Relaxed structures from a DFT study of one He atom in amorphous SnO2

They can include metastable forms, forms that only their symmetry keeps from distorting, and reference structures, such as a clean host or a free molecule. Many lattices were held, and may come from another functional. Learned potentials proposed many of the starting structures, and made any amorphous part.

A cell of the film with one added He (1 He, 70 O and 35 Sn atoms), relaxed in r2SCAN+rVV10:
106
Lattice="10.6012 -0.0528 0.2385 -0.0532 11.1189 -0.2633 0.2412 -0.2624 10.9249" pbc="T T T"
O 6.022 4.202 0.234
Sn 0.705 6.966 0.212
O 10.288 8.634 0.201
O 4.951 7.054 0.335
O 2.57 2.449 0.696
Sn 4.134 3.827 0.745
O 2.244 9.505 0.731
O 6.292 0.279 0.864
O 7.661 8.648 0.938
Sn 9.644 4.207 1.141
O 4.673 9.286 1.374
O 9.551 6.247 1.525
O 0.456 0.396 1.649
Sn 7.072 1.993 1.698
O 6.782 6.083 1.836
O 5.09 2.552 1.918
O 3.674 5.364 1.963
O 1.466 6.974 2.137
Sn 6.514 10.015 2.086
O 0.631 3.815 2.162
O 8.43 3.252 2.325
Sn 1.512 1.966 2.447
Sn 4.988 7.042 2.389
Sn 8.202 7.332 2.563
O 8.271 -0.037 2.712
Sn 3.174 9.881 2.665
O 3.085 0.762 3.056
Sn 1.932 5.149 3.058
O 6.53 8.345 3.209
O 2.824 3.261 3.344
O 9.601 8.597 3.266
Sn 9.981 10.637 3.266
O 1.288 9.74 3.413
O 3.494 8.024 3.455
O 6.531 1.603 3.635
O 5.081 10.464 3.625
Sn 4.476 2.16 3.817
O 0.286 1.321 3.993
O 0.202 5.882 4.005
Sn 0.641 7.905 4.02
O 5.101 6.279 4.216
O 7.983 6.274 4.262
He 10.403 3.459 4.772
O 5.57 3.616 4.904
O 2.669 5.451 4.934
O 9.976 10.428 5.337
Sn 7.141 2.311 5.423
O 8.17 3.984 5.37
Sn 6.439 5.365 5.356
Sn 3.71 7.213 5.478
O 4.74 1.306 5.643
Sn 9.331 5.726 5.643
Sn 5.555 10.39 5.615
O 1.859 8.018 5.663
O 1.865 2.584 5.754
O 7.425 0.357 5.866
Sn 0.879 0.888 5.924
O 10.019 7.615 6.016
O 4.364 8.943 6.232
O 2.218 10.753 6.193
O 7.072 9.085 6.511
Sn 1.99 4.367 6.56
O 5.177 6.353 6.706
O 7.697 6.097 6.865
Sn 8.669 10.345 6.87
O 10.592 4.959 6.958
O 6.546 2.813 7.323
O 3.884 4.047 7.304
Sn 0.729 7.816 7.414
Sn 4.663 2.187 7.498
O 2.449 6.225 7.464
O 10.206 0.7 7.726
O 5.087 0.039 7.753
Sn 6.574 7.575 7.824
Sn 2.931 10.642 8.035
O 9.569 9.005 8.16
O 2.997 1.604 8.299
O 1.179 3.569 8.32
O 8.952 3.061 8.501
O 7.829 0.356 8.627
O 1.804 9.047 8.647
Sn 3.994 5.638 8.691
O 4.774 7.552 8.808
Sn 10.164 4.667 8.978
O 6.046 5.122 8.977
O 10.64 6.614 9.171
Sn 7.057 3.264 9.321
O 7.87 7.035 9.395
O 6.792 9.24 9.353
Sn 9.461 1.239 9.541
O 5.451 1.94 9.541
Sn 6.082 -0.024 9.682
O 1.596 0.416 9.698
O 4.147 10.238 9.691
Sn 1.972 2.518 9.82
O 3.466 4.069 9.957
Sn 8.713 8.801 10.043
O 2.741 6.818 10.233
O 8.612 4.657 10.42
O 9.582 10.636 10.374
Sn 4.019 8.371 10.525
O 0.728 4.771 10.593
Sn 0.943 10.134 10.648
O 7.92 1.94 10.692
Sn 6.925 5.869 10.749
O 10.625 2.328 10.797

A cell of the film with one added He (1 He, 70 O and 35 Sn atoms), relaxed in r2SCAN+rVV10:
106
Lattice="10.6012 -0.0528 0.2385 -0.0532 11.1189 -0.2633 0.2412 -0.2624 10.9249" pbc="T T T"
O 6.003 4.226 0.203
Sn 0.691 6.984 0.244
O 4.937 7.052 0.311
O 10.282 8.669 0.268
O 2.55 2.507 0.724
O 2.266 9.534 0.708
O 6.324 0.224 0.836
He 3.891 0.586 0.843
Sn 4.144 3.828 0.773
O 7.634 8.584 0.934
Sn 9.663 4.186 1.177
O 4.659 9.252 1.394
O 0.48 0.403 1.634
O 9.535 6.229 1.562
Sn 7.138 1.902 1.716
O 6.717 6.075 1.849
O 5.147 2.531 1.904
O 3.642 5.389 1.943
Sn 6.513 9.969 2.079
O 0.634 3.804 2.223
O 1.439 6.976 2.176
O 8.435 3.226 2.33
Sn 4.93 7.071 2.368
Sn 1.521 1.977 2.484
Sn 8.163 7.264 2.602
O 8.272 -0.049 2.651
Sn 3.124 9.892 2.665
O 3.067 0.762 3.12
Sn 1.936 5.141 3.093
O 6.522 8.317 3.244
Sn 9.981 10.626 3.242
O 2.903 3.269 3.346
O 9.51 8.579 3.301
O 1.22 9.691 3.365
O 3.462 8.075 3.479
O 5.1 10.486 3.605
O 6.587 1.6 3.67
Sn 4.552 2.144 3.801
O 0.244 1.334 3.964
O 0.196 5.824 4.02
Sn 0.542 7.872 4.042
O 7.963 6.03 4.223
O 4.985 6.31 4.192
O 5.805 3.661 4.871
O 2.652 5.503 4.961
Sn 6.328 5.49 5.34
O 9.94 10.447 5.321
Sn 7.337 2.356 5.417
O 8.854 3.552 5.436
Sn 3.631 7.303 5.504
O 4.689 1.361 5.632
Sn 9.336 5.518 5.636
Sn 5.547 10.436 5.598
O 1.659 2.736 5.673
O 1.758 8.049 5.68
O 7.418 0.365 5.875
Sn 0.797 0.985 5.91
O 9.908 7.518 5.991
O 2.166 10.856 6.108
O 4.229 9.081 6.234
O 7.032 9.062 6.509
Sn 1.998 4.419 6.592
O 5.175 6.507 6.667
O 7.665 5.934 6.827
Sn 8.644 10.334 6.858
O 10.658 5.151 7.079
O 6.603 2.838 7.306
O 3.925 4.09 7.274
Sn 0.63 7.768 7.41
Sn 4.71 2.217 7.489
O 2.491 6.275 7.477
O 5.119 0.089 7.719
O 10.193 0.68 7.741
Sn 6.6 7.547 7.847
Sn 2.925 10.617 7.92
O 9.517 8.966 8.141
O 3.011 1.62 8.235
O 1.21 3.601 8.348
O 8.979 3.085 8.533
O 7.83 0.348 8.628
O 1.735 9.069 8.588
Sn 3.983 5.648 8.742
O 4.78 7.548 8.808
Sn 10.188 4.68 9.046
O 6.05 5.161 8.954
Sn 7.069 3.279 9.322
O 10.647 6.642 9.275
O 7.9 7.014 9.379
O 6.806 9.221 9.353
Sn 9.456 1.253 9.541
O 5.469 1.939 9.528
Sn 6.083 -0.038 9.644
O 4.159 10.179 9.566
O 1.667 0.419 9.687
Sn 2.007 2.491 9.805
O 3.492 4.053 9.957
Sn 8.72 8.795 10.061
O 2.73 6.83 10.253
O 9.603 10.633 10.343
O 8.612 4.665 10.456
Sn 4.019 8.379 10.505
O 0.742 4.775 10.648
Sn 0.959 10.146 10.617
O 7.924 1.942 10.702
O 10.648 2.326 10.789
Sn 6.925 5.88 10.758

A cell of the film with one added He (1 He, 70 O and 35 Sn atoms), relaxed in r2SCAN+rVV10:
106
Lattice="10.6012 -0.0528 0.2385 -0.0532 11.1189 -0.2633 0.2412 -0.2624 10.9249" pbc="T T T"
O 6.012 4.233 0.234
Sn 0.689 6.989 0.246
O 4.913 7.048 0.284
O 10.28 8.669 0.254
O 2.588 2.402 0.692
O 2.253 9.523 0.706
O 6.308 0.209 0.844
Sn 4.158 3.759 0.771
O 7.649 8.616 0.935
Sn 9.675 4.192 1.171
O 4.656 9.232 1.395
O 0.472 0.395 1.627
O 9.548 6.233 1.577
Sn 7.18 1.857 1.737
O 6.734 6.154 1.797
O 5.148 2.432 1.879
O 3.669 5.351 1.934
Sn 6.506 9.962 2.079
O 0.683 3.807 2.179
O 1.462 6.973 2.171
O 8.507 3.168 2.323
Sn 4.927 7.067 2.345
Sn 1.536 1.964 2.458
Sn 8.173 7.286 2.6
Sn 3.119 9.88 2.647
O 8.257 -0.024 2.659
He 6.374 4.27 2.87
O 3.08 0.742 3.065
Sn 1.964 5.13 3.088
Sn 9.981 10.638 3.24
O 2.929 3.243 3.33
O 6.526 8.327 3.257
O 9.524 8.592 3.292
O 1.225 9.694 3.369
O 3.476 8.072 3.476
O 5.113 10.527 3.594
O 6.608 1.673 3.701
Sn 4.56 2.091 3.797
O 0.266 1.337 3.953
O 0.212 5.817 4.013
Sn 0.556 7.867 4.031
O 7.96 6.016 4.202
O 5 6.292 4.168
O 5.746 3.639 5.032
O 2.672 5.493 4.958
Sn 6.328 5.485 5.347
O 9.929 10.467 5.311
O 8.849 3.57 5.441
Sn 7.34 2.371 5.467
Sn 3.643 7.301 5.489
O 4.656 1.332 5.645
Sn 9.339 5.535 5.626
Sn 5.544 10.445 5.602
O 1.673 2.739 5.672
O 1.768 8.037 5.672
O 7.409 0.376 5.886
Sn 0.799 0.993 5.907
O 9.916 7.529 5.976
O 2.143 10.844 6.125
O 4.232 9.084 6.214
O 7.033 9.073 6.504
Sn 1.999 4.423 6.596
O 5.176 6.519 6.655
O 7.667 5.953 6.821
Sn 8.64 10.347 6.859
O 10.657 5.155 7.07
O 3.914 4.097 7.311
O 6.618 2.795 7.363
Sn 0.641 7.77 7.405
Sn 4.708 2.228 7.491
O 2.484 6.274 7.482
O 5.107 0.08 7.741
O 10.169 0.706 7.722
Sn 6.585 7.567 7.835
Sn 2.921 10.632 7.932
O 9.527 8.981 8.136
O 3.013 1.624 8.24
O 1.202 3.601 8.345
O 8.977 3.087 8.548
O 7.827 0.342 8.645
O 1.759 9.061 8.593
Sn 3.959 5.652 8.776
O 4.759 7.566 8.79
Sn 10.182 4.688 9.037
O 6.03 5.151 8.959
O 10.635 6.65 9.262
Sn 7.069 3.269 9.358
O 7.89 7.028 9.362
O 6.783 9.226 9.353
Sn 9.463 1.252 9.542
O 1.603 0.422 9.642
O 5.45 1.951 9.559
O 4.129 10.243 9.639
Sn 6.07 -0.024 9.668
Sn 2.003 2.49 9.803
O 3.471 4.05 9.992
Sn 8.71 8.807 10.05
O 2.722 6.836 10.246
O 9.592 10.637 10.353
O 8.608 4.677 10.457
Sn 4.012 8.394 10.494
O 0.735 4.788 10.633
Sn 0.956 10.147 10.606
O 7.926 1.926 10.715
Sn 6.91 5.89 10.727
O 10.651 2.331 10.793

A cell of the film with one added He (1 He, 70 O and 35 Sn atoms), relaxed in r2SCAN+rVV10:
106
Lattice="10.6012 -0.0528 0.2385 -0.0532 11.1189 -0.2633 0.2412 -0.2624 10.9249" pbc="T T T"
Sn 0.696 6.976 0.225
O 10.283 8.643 0.21
O 6.018 4.184 0.265
O 4.939 7.053 0.345
O 2.53 2.501 0.715
O 2.241 9.519 0.745
Sn 4.101 3.873 0.75
O 6.284 0.31 0.87
O 7.651 8.67 0.947
Sn 9.631 4.221 1.153
O 4.673 9.296 1.385
O 9.534 6.264 1.526
O 0.443 0.406 1.668
Sn 6.985 2.088 1.654
O 5.01 2.558 1.911
O 6.772 6.1 1.851
O 3.656 5.391 1.985
Sn 6.513 10.055 2.102
O 0.583 3.825 2.205
O 1.447 6.982 2.158
O 8.384 3.281 2.31
Sn 4.983 7.077 2.4
Sn 1.478 1.985 2.466
Sn 8.193 7.358 2.571
Sn 3.165 9.897 2.675
O 8.27 -0.05 2.766
O 3.056 0.777 3.074
Sn 1.913 5.155 3.076
O 6.522 8.372 3.215
O 9.605 8.6 3.28
Sn 9.977 10.645 3.29
O 2.792 3.278 3.358
O 1.283 9.752 3.431
O 3.481 8.04 3.465
O 6.498 1.619 3.595
O 5.062 10.478 3.637
Sn 4.439 2.172 3.824
O 0.264 1.35 4.018
O 0.194 5.871 4.021
Sn 0.636 7.908 4.033
O 5.096 6.307 4.225
O 7.973 6.317 4.279
O 5.541 3.635 4.882
O 2.666 5.465 4.945
O 8.134 4 5.316
Sn 7.103 2.317 5.392
Sn 6.429 5.375 5.351
O 9.989 10.43 5.359
Sn 3.704 7.224 5.487
O 4.76 1.325 5.646
Sn 9.317 5.724 5.644
Sn 5.556 10.395 5.622
O 1.855 8.034 5.675
O 1.869 2.588 5.76
O 7.426 0.37 5.857
Sn 0.897 0.879 5.934
O 10.017 7.61 6.026
He 9.8 2.626 6.174
O 4.383 8.937 6.25
O 2.26 10.766 6.191
O 7.078 9.094 6.514
Sn 1.981 4.373 6.563
O 5.167 6.35 6.719
O 7.686 6.09 6.876
Sn 8.673 10.352 6.88
O 10.578 4.957 6.961
O 6.54 2.835 7.306
O 3.876 4.053 7.307
Sn 0.721 7.821 7.425
Sn 4.658 2.196 7.504
O 2.434 6.231 7.475
O 5.084 0.048 7.757
O 10.246 0.668 7.763
Sn 6.572 7.586 7.826
Sn 2.929 10.652 8.052
O 9.555 8.997 8.168
O 2.988 1.614 8.304
O 1.17 3.577 8.326
O 8.951 3.067 8.504
O 7.829 0.37 8.618
O 1.792 9.06 8.65
Sn 3.991 5.648 8.684
O 4.776 7.556 8.821
Sn 10.157 4.674 8.987
O 6.036 5.113 9.003
O 10.629 6.619 9.181
Sn 7.053 3.273 9.307
O 7.852 7.04 9.409
O 6.793 9.254 9.353
Sn 9.458 1.243 9.546
O 5.448 1.951 9.531
Sn 6.084 -0.012 9.684
O 1.616 0.424 9.731
O 4.152 10.242 9.698
Sn 1.959 2.527 9.826
O 3.457 4.086 9.951
Sn 8.706 8.805 10.054
O 2.73 6.834 10.243
O 8.6 4.66 10.424
O 9.578 10.643 10.379
Sn 4.016 8.379 10.537
O 0.722 4.777 10.609
O 7.901 1.945 10.67
Sn 0.934 10.145 10.668
O 10.611 2.337 10.803
Sn 6.917 5.868 10.766

A cell of the film with one added He (1 He, 70 O and 35 Sn atoms), relaxed in r2SCAN+rVV10:
106
Lattice="10.6012 -0.0528 0.2385 -0.0532 11.1189 -0.2633 0.2412 -0.2624 10.9249" pbc="T T T"
O 6.036 4.197 0.226
Sn 0.706 6.938 0.205
O 10.292 8.608 0.199
O 4.925 7.023 0.269
O 2.581 2.438 0.711
Sn 4.16 3.799 0.739
O 2.256 9.507 0.733
O 6.268 0.243 0.867
O 7.668 8.625 0.887
Sn 9.645 4.181 1.16
O 4.68 9.216 1.373
O 9.58 6.224 1.508
O 0.459 0.385 1.656
Sn 7.123 1.919 1.744
O 6.775 6.117 1.761
O 5.133 2.531 1.917
O 3.695 5.349 1.949
O 1.483 6.961 2.132
Sn 6.524 9.976 2.058
O 0.635 3.807 2.191
Sn 4.988 7.052 2.329
O 8.436 3.239 2.357
Sn 1.513 1.963 2.466
Sn 8.223 7.318 2.514
O 8.267 -0.033 2.673
Sn 3.183 9.882 2.653
O 3.092 0.759 3.065
Sn 1.962 5.133 3.057
O 6.574 8.333 3.201
O 9.617 8.587 3.248
O 2.855 3.252 3.34
Sn 9.977 10.635 3.261
O 3.494 8.023 3.44
O 1.3 9.748 3.415
O 5.101 10.46 3.603
O 6.555 1.602 3.676
Sn 4.506 2.158 3.808
O 0.249 1.345 3.987
O 0.261 5.862 4.021
Sn 0.682 7.901 4.004
O 8.053 6.09 4.09
O 5.121 6.307 4.164
O 5.609 3.629 4.898
O 2.705 5.439 4.934
Sn 6.447 5.399 5.287
O 9.983 10.43 5.325
Sn 3.732 7.21 5.436
Sn 7.171 2.346 5.452
O 8.196 4.013 5.534
O 4.73 1.316 5.642
Sn 9.345 5.749 5.594
Sn 5.577 10.431 5.597
O 1.779 2.612 5.702
O 1.901 8.022 5.669
O 7.46 0.408 5.876
Sn 0.876 0.88 5.912
O 10.068 7.616 5.983
O 4.5 8.88 6.219
O 2.251 10.772 6.181
Sn 1.956 4.363 6.546
O 7.087 9.182 6.482
O 7.627 6.424 6.588
O 5.111 6.28 6.693
Sn 8.692 10.372 6.875
O 10.55 4.97 6.974
O 3.847 4.002 7.281
O 6.549 2.777 7.361
Sn 0.753 7.767 7.417
Sn 4.663 2.171 7.513
O 2.389 6.178 7.497
O 5.076 0.031 7.748
O 10.239 0.661 7.744
Sn 6.479 7.678 7.737
He 8.141 4.956 7.965
Sn 2.906 10.65 8.05
O 9.585 8.983 8.131
O 2.993 1.598 8.318
O 1.174 3.525 8.308
O 8.986 2.972 8.571
Sn 4.012 5.597 8.64
O 1.807 9.031 8.639
O 7.838 0.346 8.653
O 4.728 7.54 8.767
O 6.035 5.053 8.94
Sn 10.188 4.622 9.004
O 10.603 6.595 9.186
O 7.815 7.018 9.289
O 6.777 9.22 9.318
Sn 7.071 3.191 9.366
Sn 9.488 1.197 9.575
O 5.445 1.905 9.575
Sn 6.079 -0.047 9.687
O 1.582 0.404 9.714
O 4.142 10.218 9.686
Sn 1.975 2.523 9.841
O 3.479 4.049 9.951
Sn 8.721 8.741 9.986
O 2.719 6.804 10.219
O 8.62 4.647 10.419
O 9.576 10.585 10.376
Sn 3.994 8.346 10.498
O 0.748 4.727 10.6
O 7.943 1.896 10.746
Sn 6.908 5.86 10.675
Sn 0.935 10.112 10.661
O 10.64 2.295 10.842

A cell of the film with one added He (1 He, 70 O and 35 Sn atoms), relaxed in r2SCAN+rVV10:
106
Lattice="10.684 0.0784 0.0912 0.0793 10.8844 -0.5332 0.0901 -0.5462 10.9422" pbc="T T T"
O 0.22 1.68 0.075
O 7.993 8.514 0.155
Sn 3.503 9.864 0.179
O 9.47 3.832 0.411
Sn 7.36 6.717 0.42
O 1.601 10.451 0.394
Sn 4.944 5.127 0.55
O 2.049 3.092 0.834
O 3.863 0.974 1.055
Sn 0.123 6.743 1.181
O 6.855 0.106 1.271
O 3.347 5.93 1.444
O 8.944 6.035 1.431
Sn 8.713 9.873 1.44
O 7.396 2.963 1.655
Sn 5.7 1.81 1.831
O 4.551 3.534 1.801
O 1.716 7.965 1.772
O 4.337 9.08 1.849
O 6.23 5.925 1.928
Sn 1.095 1.456 1.966
O 0.513 5.078 2.302
O 9.973 8.476 2.298
Sn 2.457 4.402 2.457
Sn 9.136 4.186 2.552
O 7.129 8.308 2.592
O 10.237 0.196 2.712
Sn 3.396 7.479 2.799
Sn 0.851 9.466 3.024
O 10.346 2.629 3.085
Sn 6.007 9.795 3.198
O 2.055 0.233 3.378
O 5.053 0.74 3.45
O 2.32 2.727 3.453
O 7.846 -0.061 3.63
Sn 6.694 6.623 3.774
O 8.568 5.645 3.897
O 2.707 5.823 3.949
O 8.058 2.934 4.09
O 4.922 7.877 4.136
O 2.427 8.675 4.117
Sn 9.244 1.249 4.341
O 5.849 4.981 4.481
Sn 3.279 1.387 4.565
O 10.529 10.308 4.672
O 0.204 7.416 5.224
O 6.306 10.04 5.169
O 0.115 4.72 5.284
O 7.579 7.527 5.341
O 4.851 2.377 5.454
Sn 6.717 3.565 5.503
Sn 1.702 5.993 5.746
Sn 9.24 6.259 5.727
Sn 3.615 8.785 5.765
O 3.818 -0.052 5.968
O 1.834 1.72 6.069
O 9.86 2.016 6.12
He 4.626 5.839 6.193
O 7.324 1.741 6.355
O 2.509 4.157 6.486
Sn 10.623 9.259 6.475
O 1.943 9.707 6.542
Sn 0.597 3.313 6.635
O 8.183 4.727 6.558
Sn 5.553 0.865 6.703
O 2.855 7.224 6.686
O 8.821 10.226 6.676
Sn 7.144 8.915 6.76
O 5.061 8.586 7.145
O 9.152 7.636 7.233
O 5.724 3.911 7.387
O 0.689 5.72 7.601
Sn 2.206 0.679 7.727
Sn 8.906 1.337 7.829
O 6.353 6.538 7.921
O 4.142 1.63 8.047
Sn 3.824 3.768 7.981
O 6.34 -0.106 8.214
O 0.176 0.37 8.265
Sn 7.287 4.865 8.379
O 0.367 8.646 8.369
O 10.36 3.091 8.467
O 7.862 2.932 8.667
O 3.542 5.644 8.696
O 7.552 8.799 8.751
Sn 4.826 7.34 8.86
O 2.148 2.549 8.958
Sn 1.674 6.409 9.163
Sn 9.264 7.873 9.318
O 2.629 -0.013 9.61
O 8.557 5.944 9.551
Sn 0.626 10.264 9.58
Sn 6.797 10.407 9.636
O 8.404 0.739 9.795
O 2.994 7.86 9.77
O 5.159 9.187 9.879
O 4.248 3.506 10.006
Sn 0.6 3.048 10.228
Sn 3.654 1.638 10.373
O 0.191 7.181 10.363
O 6.829 4.287 10.511
O 9.64 9.65 10.514
O 5.862 1.414 10.624
Sn 7.845 2.503 10.622
O 1.238 4.931 10.556
O 5.481 6.435 10.633

A cell of the film with one added He (1 He, 70 O and 35 Sn atoms), relaxed in r2SCAN+rVV10:
106
Lattice="10.684 0.0784 0.0912 0.0793 10.8844 -0.5332 0.0901 -0.5462 10.9422" pbc="T T T"
O 9.55 10.209 -0.412
O 0.2 1.69 0.072
O 7.998 8.519 0.159
Sn 3.495 9.879 0.171
O 9.462 3.858 0.386
Sn 7.342 6.73 0.425
O 1.589 10.464 0.389
Sn 4.943 5.121 0.555
O 2.039 3.084 0.843
O 3.869 0.982 1.048
Sn 0.108 6.756 1.206
O 6.85 0.104 1.268
O 3.336 5.923 1.427
O 8.926 6.051 1.437
Sn 8.717 9.886 1.439
O 7.406 2.959 1.641
Sn 5.704 1.812 1.824
O 4.553 3.533 1.817
O 1.716 7.97 1.767
O 4.33 9.077 1.832
O 6.227 5.914 1.943
Sn 1.081 1.462 1.968
O 0.487 5.082 2.309
O 9.987 8.501 2.299
Sn 9.113 4.215 2.535
Sn 2.438 4.399 2.451
O 7.141 8.308 2.598
O 10.241 0.21 2.747
Sn 3.388 7.467 2.789
Sn 0.876 9.477 3.039
O 10.308 2.649 3.065
Sn 5.988 9.786 3.171
O 2.086 0.23 3.344
O 5.051 0.74 3.445
O 2.28 2.732 3.471
O 7.833 -0.028 3.613
Sn 6.669 6.62 3.795
O 8.554 5.662 3.907
O 2.678 5.815 3.921
O 8.01 2.986 4.08
O 4.936 7.902 4.095
O 2.448 8.671 4.119
Sn 9.198 1.307 4.311
He 8.808 8.957 4.335
Sn 3.277 1.383 4.549
O 5.757 5.048 4.579
O 10.666 10.339 4.726
O 0.225 7.405 5.241
O 6.301 10.029 5.152
O 0.116 4.719 5.328
O 7.496 7.441 5.422
O 4.832 2.374 5.451
Sn 6.67 3.595 5.509
Sn 9.237 6.248 5.748
Sn 3.681 8.744 5.743
Sn 1.728 5.987 5.763
O 3.804 -0.063 5.971
O 1.837 1.67 6.065
O 9.836 2.005 6.096
O 7.309 1.753 6.322
O 2.481 4.129 6.509
O 3.17 7.026 6.526
Sn 10.657 9.261 6.487
Sn 0.603 3.248 6.603
O 8.168 4.718 6.564
O 2.022 9.575 6.636
O 8.832 10.218 6.638
Sn 5.551 0.857 6.688
Sn 7.157 8.915 6.763
O 9.149 7.647 7.228
O 5.081 8.659 7.185
O 5.697 3.913 7.393
O 0.736 5.845 7.609
Sn 2.251 0.606 7.703
Sn 8.871 1.319 7.804
O 6.326 6.532 7.918
O 4.143 1.609 8.047
Sn 3.804 3.766 7.994
O 6.403 -0.063 8.2
O 0.206 0.347 8.221
O 10.366 3.092 8.442
Sn 7.271 4.867 8.38
O 0.337 8.66 8.39
O 7.853 2.928 8.652
O 3.531 5.632 8.744
Sn 4.812 7.343 8.848
O 7.559 8.806 8.753
O 2.154 2.535 8.968
Sn 1.679 6.396 9.228
Sn 9.265 7.874 9.322
O 8.541 5.953 9.548
O 2.627 -0.022 9.62
Sn 0.616 10.28 9.575
Sn 6.797 10.411 9.631
O 8.427 0.737 9.785
O 2.987 7.878 9.757
O 5.16 9.191 9.881
O 4.255 3.493 10.013
Sn 0.592 3.043 10.211
Sn 3.645 1.633 10.365
O 0.18 7.179 10.385
O 6.828 4.29 10.512
O 5.873 1.415 10.618
Sn 7.847 2.502 10.606
O 1.226 4.918 10.581
O 5.473 6.436 10.64

A cell of the film with one added He (1 He, 70 O and 35 Sn atoms), relaxed in r2SCAN+rVV10:
106
Lattice="10.684 0.0784 0.0912 0.0793 10.8844 -0.5332 0.0901 -0.5462 10.9422" pbc="T T T"
O 9.553 10.189 -0.391
O 0.259 1.668 0.066
O 7.982 8.513 0.146
Sn 3.511 9.873 0.161
O 9.451 3.799 0.404
Sn 7.331 6.724 0.407
O 1.606 10.441 0.397
Sn 4.922 5.139 0.549
O 2.038 3.088 0.847
O 3.851 0.988 1.053
Sn 0.097 6.732 1.219
O 6.816 0.104 1.289
He 8.922 1.414 1.309
O 3.312 5.938 1.411
O 8.91 6.022 1.417
Sn 8.707 9.822 1.478
O 7.304 3.077 1.638
Sn 5.677 1.828 1.826
O 4.521 3.56 1.83
O 1.701 7.956 1.786
O 4.333 9.078 1.828
O 6.187 5.973 1.936
Sn 1.103 1.438 1.981
O 0.48 5.06 2.316
Sn 2.445 4.394 2.449
O 9.963 8.444 2.352
Sn 9.104 4.184 2.539
O 7.157 8.346 2.576
O 10.266 0.155 2.756
Sn 3.399 7.468 2.785
O 10.312 2.61 3.067
Sn 0.865 9.448 3.053
Sn 5.99 9.806 3.173
O 2.079 0.218 3.379
O 5.041 0.753 3.451
O 2.282 2.725 3.471
O 7.847 -0.043 3.627
Sn 6.703 6.65 3.781
O 8.562 5.649 3.896
O 2.694 5.811 3.919
O 8.023 2.952 4.071
O 4.957 7.917 4.091
O 2.46 8.669 4.118
Sn 9.226 1.262 4.331
Sn 3.274 1.387 4.564
O 5.797 5.088 4.595
O 10.576 10.282 4.713
O 0.255 7.401 5.246
O 6.291 10.056 5.155
O 0.131 4.72 5.324
O 7.622 7.573 5.317
O 4.836 2.387 5.452
Sn 6.688 3.598 5.494
Sn 9.263 6.265 5.721
Sn 3.681 8.757 5.74
Sn 1.752 5.981 5.768
O 3.798 -0.05 5.993
O 1.824 1.668 6.071
O 9.841 1.999 6.108
O 7.311 1.768 6.335
O 2.491 4.119 6.503
O 8.178 4.742 6.543
O 3.19 7.032 6.527
Sn 10.638 9.248 6.498
Sn 0.601 3.256 6.611
O 2.001 9.579 6.613
Sn 5.552 0.874 6.701
O 8.829 10.232 6.661
Sn 7.164 8.935 6.754
O 9.162 7.64 7.23
O 5.088 8.675 7.172
O 5.701 3.935 7.381
O 0.752 5.824 7.612
Sn 2.239 0.603 7.708
Sn 8.874 1.331 7.825
O 6.34 6.563 7.877
O 4.14 1.625 8.049
Sn 3.812 3.764 7.992
O 6.402 -0.05 8.212
O 0.201 0.332 8.239
O 10.36 3.08 8.448
Sn 7.272 4.89 8.353
O 0.349 8.639 8.398
O 7.849 2.95 8.65
O 3.53 5.628 8.739
O 7.572 8.821 8.745
Sn 4.807 7.345 8.82
O 2.143 2.524 8.971
Sn 1.676 6.387 9.24
Sn 9.267 7.873 9.327
O 8.541 5.952 9.536
O 2.642 -0.039 9.613
Sn 0.627 10.251 9.589
Sn 6.8 10.411 9.644
O 2.986 7.876 9.745
O 8.414 0.761 9.807
O 5.163 9.19 9.866
O 4.245 3.493 10.014
Sn 0.584 3.026 10.22
Sn 3.625 1.635 10.365
O 0.176 7.168 10.401
O 6.8 4.315 10.49
O 5.857 1.419 10.623
Sn 7.801 2.531 10.603
O 1.209 4.903 10.582
O 5.463 6.447 10.61
